reconstructed clean monoclinic HfO2(001) in which each replaced O then gave way to 2 F, at 5.7 per nm², recoil ejection of F from the surface, kick along the outward normal to the F atom, which has 1 F-Hf bond to the surface and is outermost, 1.06 nm² cell at 0 K, one trajectory after a recoil of 8.017 eV by r²SCAN molecular dynamics (remark: the fragment may still share charge with the slab where its flight was stopped) => magnetic moment within the F's atomic spheres (at 6.17 fs) 0.00 μB, magnetic moment within the F's atomic spheres (at 13.24 fs) 0.00 μB, magnetic moment within the F's atomic spheres (at 20.08 fs) 0.00 μB, magnetic moment within the F's atomic spheres (at 29.55 fs) 0.00 μB, magnetic moment within the F's atomic spheres (at 40.37 fs) 0.00 μB, magnetic moment within the F's atomic spheres (at 50.21 fs) 0.34 μB